First-principles data

With transition-state theory on r²SCAN+rVV10 (no better than guessing on published processes), we obtain for the initial uptake of HfCl4 after the inhibitor (dimethylamino)trimethylsilane (100 Pa; a layer with a one-molecule gap in each cell wherever it stays) on bare Cu(100) versus amorphous SiO2 with 4.1 OH per nm² (precursor at 10 Pa) (remark: this method missed its lab check on sticking probabilities; first steps on ideal surfaces, not a film's selectivity; one patch of a glass that a learned potential made; the slab has a lower form; this approach missed its lab check on selectivity; uptake on Cu(100) is rough; uptake on SiO2 may be too high) a log10 of the uptake selectivity for Cu(100) over SiO2 (ratio of rates) at 150 °C of 1.5 and a log10 of the uptake selectivity for Cu(100) over SiO2 (ratio of rates) at 250 °C of 2.0.